Simulation summary

Crystal & Case & Method & Remark & Thermodynamic transition level ε(-1/-2) relative to the valence band maximum of amorphous La2O3 [eV] \\
\hline
O vacancy decorated with NH near the interface of amorphous La2O3 on amorphous SiO2 & 0.5 angstroms inside the La2O3 (amorphous) from interface 1 & HISS & one site in one model; a metastable level in HSE06; the passivant doesn't stay bonded at the defect; includes a wider rearrangement of the stack; its depth differs with its charge; the same calculation in HSE06 missed its lab check & 3.81 \\